Q: What does r2SCAN+rVV10 give for P21/c Hf₀.₅Zr₀.₅O₂ with 3.12% of the cations replaced by Be, charge-balanced by O vacancies at 1.56% site concentration (epitaxial constraint: polar phase (111), biaxial strain +2%, orientation of lowest energy for this phase, 1 SQS, Zr₁₆Hf₁₅BeO₆₃)?
A: The density is 7.970 g/cm³ and the effective polar phonon frequency is 338 cm-1.